{"formula": "TaW6", "sg": "Fmmm", "case": "-1% biaxial strain in the (010) plane", "xc": "PBE", "lattice parameter along the a axis [Å]": 3.164, "unit-cell edge length b [Å]": 4.570, "c-axis length [Å]": 31.32, "D_calc [g/cc]": 18.84, "average nearest-neighbor distance [Å]": 2.727, "min. Ta–1NN distance [Å]": 2.779}
{"formula": "In2GaAlSe6", "sg": "R3, No. 146", "xc": "PBE", "lattice parameter along the a axis [Å]": 6.749, "c-axis length [Å]": 18.35, "D_calc [g/cc]": 5.506, "average nearest-neighbor distance [Å]": 2.612, "min. In–1NN distance [Å]": 2.701, "d_max from In to its first coordination shell [Å]": 2.925}